Computed values

Within Boltzmann equation in r²SCAN, monoclinic Zn3Ta2O8 [C2/c] (temperature: 50, grain: 3) is found to have an average κ_L at 50 K (BTE, r2SCAN) of 80.69 W/(m·K), a lattice thermal conductivity along the least conductive direction at 50 K (BTE, r2SCAN) of 72.21 W/(m·K), a ratio of largest to smallest principal lattice thermal conductivity at 50 K from the phonon Boltzmann equation at the r²SCAN level of 1.27, a mean relative phonon linewidth at 50 K (BTE, r2SCAN) of 0.08 %, a Wigner coherence term as a fraction of the total lattice thermal conductivity at 50 K (r2SCAN, Boltzmann transport) of 0.03 % and a r2SCAN-BTE mean phonon thermal conductivity κ_ph at 50 K with 3 nm grains of 0.441 W/(m·K).